RuCu2O6 in Pbcn
functional: DFT (r2SCAN)
cell volume per atom: 10 Å³/atom

InTaN in Ima2
functional: DFT (r2SCAN)
cell volume per atom: 16 Å³/atom

Mo3S7 in Cm
functional: r²SCAN+rVV10
cell volume per atom: 20 Å³/atom

ZnTa2N4 in P212121
functional: DFT (r2SCAN)
cell volume per atom: 12 Å³/atom